Simulation summary

compound & space group & case & theory & remark & result \\
\hline
hydroxylated monoclinic ZrO2(-111), with 4.5 bridging OH per nm² & - & S atom (bonded to 2 H, and to Zr of the surface; donating an H bond to O) of intact adsorbed H2S, coverage 0.75 per nm² & r2SCAN ΔSCF on r2SCAN+rVV10 geometries & not checked against measurements; at best metastable, as a reacted form is lower & S 2p3/2 BE shift from S with 2 bonded H neighbors in H2S vapor -1.51 eV; initial-state S 2p3/2 chemical shift referenced to S bonded to 2 H atoms in the free H2S molecule 0.34 eV; screening contribution to the S 2p3/2 binding energy shift with respect to S bound to 2 H atoms in gaseous H2S -1.85 eV \\
perovskite SrZrO3 with 1 La and 1 K for Sr per 8 formula units & - & lowest-energy configuration found, zero stress, space group Pm, pseudocubic axes with a ≤ b ≤ c & GGA-PBEsol & the same calculation in PBEsol on the r2SCAN+rVV10 structure missed its lab check & electronic contribution to the permittivity along a 4.69; b-axis optical permittivity 4.70; ε∞ (E ∥ c) 4.72 \\
CoAl & Pm-3m & randomly located carbon interstitial defects (C_i), 6.1 for every 100 sites of the host lattice, starting from ferromagnetic order, stationary atoms, mean over transport directions, conductivities of both spins summed & PBEsol + Kubo-Greenwood & not checked against measurements; spin mixing could raise it; functionals differ widely on it; not fully relaxed & ρ0 104 μΩ cm; residual resistivity per unit defect concentration 17 μΩ cm per % of sites \\
clean (10-10) surface of wurtzite ZnO & - & N atom (in C2H6N; bonded to 2 C, and to 2 Zn of the surface) of the adsorbed product of the step Sn(NMe2)4 → Sn(NMe2)3* + NMe2*, areal coverage of 0.75 per square nanometer & PBEsol ΔSCF on r2SCAN+rVV10 geometries & not checked against measurements; the product may have lower forms & ΔEB(N 1s) vs. gas-phase Sn[N(CH3)2]4 (N bonded to 2 C and Sn) -0.33 eV \\
wurtzite GaN & P63mc & Fe on Ga's site next to P on N's site, charge +1, spin 2, about C3v symmetry, nucleus: P with 1 Fe at 2.22 Å and 3 Ga at 2.26 Å, part of the defect, 2.22 Å from the atom with the most spin & r2SCAN on HSE06 geometries & may be spin-contaminated & local spin population from Voronoi analysis -0.125 electrons \\
Al4Sb3As & P-43m & vanadium on the Al site, atomically ordered alloy & r2SCAN+rVV10 with HSE06 band edges & spin-orbit coupling matters here, and is left out; less sure for a partly filled d or f shell; this method missed its lab check & acceptor ionization energy (-/0) 1.11 eV; acceptor level (-/0) below Ec 0.32 eV \\
CH2CH* dissociating to CH2C* + H* on Al/Cu-terminated θ-CuAl2(101) & - & - & r2SCAN+rVV10//rev-vdW-DF2 & not checked against measurements; the surface itself rearranges & reaction energy with each species adsorbed separately 0.58 eV \\
Si(100)-2×1 surface saturated with H–Si–Si–OH dimers, all oriented the same way within a row & - & C atom (bonded to 3 H and N; one of 6 alike) of intact adsorbed Al(NMe2)3, areal coverage of 0.85 per square nanometer & r2SCAN ΔSCF on r2SCAN+rVV10 geometries & not checked against measurements; the surface is metastable, as it has a lower form; at best metastable, as a reacted form is lower & C 1s XPS chemical shift from C bound to 3 H and one N in gas-phase Al[N(CH3)2]3 -1.29 eV; initial-state part of the C 1s shift (relative to C bonded to 3 H and N in gaseous Al(NMe2)3) -0.34 eV; final-state (screening) part of the C 1s shift (relative to C bonded to 3 H and N in gaseous Al(NMe2)3) -0.95 eV \\
water-induced Cd–Te bond scission in aqueous Cd(OH)(H2O)2-TeH (a molecular model of CdTe) & - & hydrolysis in pure water, 3 additional explicit water molecules & LC-ωPBE-D3(BJ)/SMD//B3LYP-D4 & this method missed its lab check; the change with temperature is unreliable; the metal has fewer neighbors than in many solids, so may react far more easily than its film; the metal may hold too few waters; ωB97M-V's barriers on metals are below measured ones & log10 of the pseudo-first-order Eyring rate constant per bond in s⁻¹ at 80 °C in pure water 3.1; log10 of the pseudo-first-order Eyring rate constant per bond in s⁻¹ at 160 °C in pure water 3.1 \\
(-111) face of β-ZrF4 & - & ligand transfer F* + In(CH3)3 → CH3* + InF(CH3)2, which hands CH3 to a top Zr atom (originally bonded to 6 F), 1.80 nm² supercell & rev-vdW-DF2//r2SCAN+rVV10 & not checked against measurements; a ligand has nearly transferred in the adsorbed state & reactant adsorption energy before reaction (negative means binding) -0.65 eV \\
CoCl2(g) + HN(CH3)2(g) → Co(N(CH3)2)Cl(g) + HCl(g) & - & - & ωB97X-D3(BJ) & - & S(products) − S(reactants) at 298 K and 1 bar 6.2 J/(mol K); reaction zero-point energy change ΔE_ZPE -15.6 kJ/mol \\
gaseous SiMe(OH) & - & name: hydroxo(methyl)silicon & binary-encounter-Bethe (BEB) theory on G0W0 levels//ωB97X-D3(BJ) & not checked against measurements & electron energy at which the ionization cross section peaks 70 eV \\
α-Al2O3 & - & (Ge_Al–Ge_Al) defect complex, charge 0, atom: O with 2 Al at 1.83 to 1.87 Å and 1 Ge at 1.91 Å, 1.9 Å from the defect & r²SCAN & - & net Bader charge on O in the ground state -1.52 e; O Bader charge variation ΔQ with respect to the perfect lattice 0.16 e \\
O-site N in amorphous Ga-Zn mixed oxide ([Ga]:[Zn] = 1:5) & - & 4-fold O site, pre-defect Zn–O distances 1.85/1.94/2.02/2.44 Å & r²SCAN & a learned potential made the glass; not checked against measurements, and a related check on crystals missed; the RPA puts such levels lower in energy; one site in one model; includes a lasting rearrangement of the glass & transition level (-/+) below Ec 0.59 eV \\
(0001)-oriented wurtzite-type Al0.67Sc0.33N between Ru(0001) electrodes at zero bias & - & 8 cation planes thick, ordered alloy with zigzag chains of the rarer cation, hcp Ru strained to fit the film, abrupt single-domain model, with 1 N added for each outermost cation at its top interface & r2SCAN+rVV10 & not checked against measurements & ΔΦBn (mean of top and bottom interfaces, up minus down polarization) -0.28 eV; energy asymmetry between the polar states, E(Pup) − E(P_down) -2.74 J/m²; first-order offset voltage applied to the top electrode to make Pup and P_down equally stable 1.31 V \\
InGaAs2 & - & recoiling In atom, CuAu-ordered zinc blende structure, bonded to 4 As, 144-atom cell at 0 K, kicked about 3° off [-1-1-1], 67° from pointing at a bonded neighbour, on a line that passes 2.1 Å from the As atom 4.3 Å ahead & r2SCAN molecular dynamics & not checked against measurements; may be off, as a trajectory didn't conserve energy well; from the kinematics of one head-on collision with a free atom & minimum incident Xe ion energy to transfer the threshold displacement energy (any surviving defect) 8.73 eV; threshold electron energy for any lasting knock-on damage 341 keV \\
MoO(OH)Br2(ads) → MoOBr2(ads) + OH(ads) on Mo/Si-terminated t-MoSi2(110) & - & - & harmonic transition-state theory on rev-vdW-DF2 & this method missed its lab check on barriers & log₁₀ of the forward rate constant kf (s⁻¹) at 200 °C 4.8; log₁₀ of the forward rate constant kf (s⁻¹) at 300 °C 6.0; log₁₀ of the forward rate constant kf (s⁻¹) at 400 °C 6.9; common logarithm of the rate constant of the back reaction in s⁻¹ per site, at 300 °C and unit coverages 7.4 \\
Na2Si2O5 (amorphous) & - & one triplet O2 molecule, lowest-energy site in one cell, centered 2.54 Å from the nearest atom of the pristine glass, shortest contact O–Na 2.42 Å & rev-vdW-DF2 on r2SCAN+rVV10 geometries & not checked against measurements; a learned potential made the glass; the search can miss sites where the gas takes an electron or reacts & dissolution energy (referenced to the free gas, negative if favorable) -0.02 eV \\
uncovered Re(0001) surface & - & reaction W(CO)6 → W(CO)5* + CO* (dissociative adsorption), 1.05 nm² supercell & r2SCAN+rVV10 & this method missed its lab check on barriers; a barrierless path may exist; a higher saddle may lie on the way; a lower path may exist; the saddle may be that of another motion & transition-state energy relative to the adsorbed state 0.20 eV; apparent activation energy (TS relative to the separated reactants) -3.47 eV; reverse activation barrier Ea(rev) 0.21 eV; overall barrier height, largest energy difference between any state and a later, higher one 3.13 eV \\
amorphous In-Ga-Zn oxide (In:Ga:Zn = 3:2:1) & - & O atom (bonded to 3 In; 3.80 Å from the defect) at interstitial H (charge -1; as H on metal; nearest metals In at 1.8 Å, Ga at 2.4 Å, Ga at 2.9 Å, In at 2.9 Å and Zn at 3.0 Å) & LAK on r2SCAN geometries & such values missed their lab check; a learned potential made the glass; usually not the lowest form at this charge & ¹⁷O quadrupolar coupling constant C_Q 5.31 MHz \\
Rh(EtCp)(chd)/purge/O2/purge sequence for thermal Rh ALD on Rh(211) & - & doses: 10 Pa for 2 s then 100 Pa for 10 s, with 5 s purges, chd: 1,3-cyclohexadiene & a mean-field microkinetic model on r2SCAN+rVV10//rev-vdW-DF2 (worse than guessing on published processes) & this model missed its lab check; every site acts as a step edge in the model; the precursor already loosens a ligand as it lands; the model has no sink for the precursor's carbon, so any that stays limits growth; crowding rests on a rough rule; saturation is unsure, as dense layers rebuild the surface; the slab's lower magnetic state isn't used; no growth of Rh, with solid Rh2O3 favoured; that may be false, as this functional puts deposition too far uphill & net Rh GPC at 100 °C 0.00 atoms/nm² \\
amorphous InGaZnO4 with 6.9 OH per nm² & - & band of the wag of SiH2 bonded to N and O (one mode per cell) at the reacting site before the step O-H* + O-SiH2(NHtBu)* → (O)2SiH2* + tBuNH2 (earlier: SiH2(NHtBu)2 binds at O-H and loses NHtBu as tBuNH2), 1.2 nm² cell & rev-vdW-DF2 & not checked against measurements; one small patch, and a learned potential made the glass & infrared band strength per cell for out-of-plane polarisation 1.5 km/mol \\
amorphous In-Ga-O with In:Ga = 1:5 & - & O atom (bonded to 3 Ga; 3.65 Å from the defect) at an O vacancy (charge 0; the missing O was bonded to 1 In and 2 Ga; nearest metals Ga at 1.6 Å, Ga at 2.1 Å, In at 2.2 Å, Ga at 3.0 Å and Ga at 3.3 Å) & HSE06 on r2SCAN geometries & such values missed their lab check; a learned potential made the glass & ¹⁷O quadrupolar coupling constant C_Q 4.67 MHz \\
wurtzite GaN with Be on 4.17% of the cation sites and Hf on 4.17% of the cation sites & - & stress-free, one quasi-random Ga44Be2Hf2N48 cell & r2SCAN+rVV10 & not checked against measurements & vL along c at constant D 7.84 km/s \\
adsorbed SiH4 on Me-amd-precovered (3.2 nm⁻²) Co/Si-terminated CoSi(100) & - & 1.56 nm² cell, Me-amd: N,N'-dimethylacetamidinate & optB88-vdW//rev-vdW-DF2 & the same calculation in rev-vdW-DF2 missed its lab check on clean surfaces; it may split as it lands; the layer has a lower arrangement that the search missed; the clean surface's cell may differ in width & shift in adsorption energy vs. the clean surface (positive if weaker) 0.13 eV \\
beryllium- and titanium-codoped wurtzite GaN, with 4.17% and 4.17% of cation sites occupied, respectively & - & fully relaxed, one Ga44Be2Ti2N48 SQS, uniform switching through the layered hexagonal (P6_3/mmc) structure & r2SCAN+rVV10 & not checked against measurements & switching barrier Eb 435.5 meV per formula unit; energy of the switched state referenced to the as-built state, dopants staying on the same sites -0.8 meV per formula unit; half the switched polarization along c 134.5 μC/cm² \\
Zr(NEtMe)4 adsorbed on chlorinated rutile TiO2(110), with 2.6 terminal Cl and 2.6 bridging Cl per nm² & - & 0.44 intact molecules per nm² & r2SCAN+rVV10 & the gap nearly closes, so it's sensitive to the cell and method & net Bader charge of the adsorbate 0.92 e; vacuum level shift upon adsorption -1.32 eV; absolute value of the Hirshfeld magnetic moment on the adsorbate 0.94 Bohr magnetons \\
AlF3 & - & Al knock-on, α-AlF3 structure, struck atom bonded to 6 F, 176-atom cell, T = 0 K, recoil along [-0.28 1 -0.72 -0.28] (four-index hexagonal axes), 24° off the nearest bond vector, passing 0.8 Å from the F atom 1.6 Å ahead, one 74 eV recoil run & r2SCAN molecular dynamics & - & distance between the recoiling atom and its original site 3.43 fs into the recoil 0.77 Å; distance between the recoiling atom and its original site 4.96 fs into the recoil 1.06 Å; distance between the recoiling atom and its original site 7.29 fs into the recoil 1.44 Å; distance between the recoiling atom and its original site 10.62 fs into the recoil 1.96 Å; distance between the recoiling atom and its original site 16.15 fs into the recoil 2.80 Å; distance between the recoiling atom and its original site 24.46 fs into the recoil 3.96 Å \\
Ni monomer on Pd(100) & - & - & r2SCAN+rVV10 & this method missed its lab check on metal adatoms; the slab's magnetism may be an artefact & adsorption energy relative to the free atom (negative = bound) -4.217 eV \\
SiHI2 adsorbed on Ni-terminated δ-Ni2Si(100) (axes b < a < c) precovered with 2.9 PF3 per nm² & - & supercell area of 1.05 nm² & rev-vdW-DF2 & the layer rearranges into a higher form than its reference, and a lower one may exist & net Bader charge of the adsorbate 0.23 e; work function shift upon adsorption -0.34 eV; harmonic ν_max of the adsorbate 2112 1/cm \\
monoclinic HfO2 & P2_1/c & (Ba_Hf–Va_O) defect complex, charge -3, spin 1/2, on the O site with 3 Hf at a mean 2.08 Å, about C1 symmetry, nucleus: Ba with 7 O at 2.39 to 3.08 Å, part of the defect, 3.39 Å from the atom with the most spin & r2SCAN on HSE06 geometries & - & CQ(¹³⁷Ba) -122 MHz; local spin population from Voronoi analysis 0.022 electrons \\
uncoated RuAl(110) substrate & - & ordered monolayer of the sulfonic acid C18H38O3S (R-SO3H → RSO3* + ½ H2, R = octadecyl), areal density 3.99 nm⁻², 1-molecule supercell & rev-vdW-DF2 & this kind of calculation missed its lab check; r2SCAN+rVV10's magnetism here may be an artefact; such changes were mostly too negative & ΔΦ 0.18 eV \\